DFT results

With r²SCAN, we obtain for WMo2Ta (P4/mmm) a density of 14.22 g/cm³, a mean distance to the nearest neighbour of 2.754 Å, a lattice constant a of 3.189 Å, a lattice constant c of 6.394 Å and a mean distance from the Ta site to its 8 nearest neighbours of 2.783 Å.

With HSE06+D3(BJ), we obtain for trigonal Hf2ZrS4Se2 (P3m1) a theoretical band gap of 1.17 eV.

Calculations on tetragonal Pb4Zr3O10 (I4/mmm) with r²SCAN+rVV10 yield a theoretical band gap of 2.51 eV.

With PBEsol, we obtain for TiNbGaAl (Pmmm) a bulk modulus of 143 GPa.

With WC, we obtain for rock-salt sodium fluoride a theoretical smallest direct gap of 6.219 eV. Experimentally, it has a band gap of 11.5 eV (approximate).

Calculations on triclinic CaMnBrCl5 (P1) with HSE06 (remark: doubtful: it includes the strain energy of another functional's geometry) yield an energy of mixing from CaMnCl6 and CaMnBr6 in the C2 structure of -1.531 meV/atom.

Calculations on monoclinic RhCu2Ag2 (C2/m) with OFR2 yield a density of states within about 0.4 eV of the Fermi level of 0.635 states/eV per atom.

Calculations on TiTe2 (R-3m) with LDA yield a density of states within about 0.2 eV of the Fermi level of 0.522 states/eV per atom and a mean Fermi velocity of 3.957 10⁵ m/s.

With AM05, we obtain for cubic NbMn (Pm-3m) a density of states within about 0.2 eV of the Fermi level of 0.346 states/eV per atom and a mean Fermi velocity of 6.142 10⁵ m/s.

Calculations on triclinic Ge3CO8 (P1) (at the lattice parameters of Si3CO8) with HSE06 yield a theoretical smallest direct gap of 6.151 eV.

With r²SCAN, we obtain for monoclinic CuAl3 (P21/m) a mean distance from the Cu site to its 12 nearest neighbours of 2.701 Å.

Calculations on cubic manganese(III) fluoride (Pm-3m) with PBEsol yield a net magnetic moment of 1.00 μB per atom.

With LDA, we obtain for monoclinic Sn7GeAs8Se8 (P2) an energy of mixing from GeAsSe and SnAsSe in the Pnna structure of 3.565 meV/atom.

With r²SCAN-L, we obtain for trigonal Co2Zn2Si (P-3m1) a volume of 12.9 Å³ per atom.

With PBEsol+DMFT, we obtain for tetragonal CoPtSi4 (P4/mmm) (under an applied pressure of 6 GPa) a largest lasting moment of a d shell in the paramagnet of 0.027 μB, a largest instantaneous moment of a d shell of 1.270 μB and a mass enhancement of the quasiparticles of 1.040.

With r²SCAN+D3(BJ), we obtain for tetragonal NbIn2 (P4/mmm) a volume of 21.3 Å³ per atom.